DFT results

With r2SCAN+rVV10, we obtain for a surface Hf atom (bonded to 6 O, and to N of the adsorbate; 1.2 Å below the adsorbate-free surface's top heavy atom) beside reacted SiMe2(NMe2)2 (split into C4H12NSi (on Hf and O) and C2H6N (on Hf)) on pristine (-111) facet of m-HfO2 (at a coverage of 0.76/nm²) (remark: other products may be lower) a shortest Hf–O bond of 2.08 Å, a longest Hf–O bond length of 2.40 Å and a d(Hf–N_ads) of 2.10 Å.